Computed values

At the transition-state theory on r2SCAN+rVV10 (no better than guessing on published processes) level, the initial uptake of MoCl5 after the inhibitor ethanol (100 Pa; a full layer wherever it stays) on clean Mo(110) versus NH2-terminated AlN(0001) with one quarter of the top Al atoms carrying NH3 instead (precursor supplied at 10 Pa) (remark: this method missed its lab check on sticking probabilities; first steps on ideal surfaces, not a film's selectivity; this approach missed its lab check on selectivity; uptake on AlN may be too low; uptake on Mo(110) is rough) shows a log10 uptake rate on Mo(110) minus log10 uptake rate on AlN at 250 °C of 3.2, a log10 uptake rate on Mo(110) minus log10 uptake rate on AlN at 400 °C of 3.6 and a log10 uptake rate on Mo(110) minus log10 uptake rate on AlN at 550 °C of 3.8.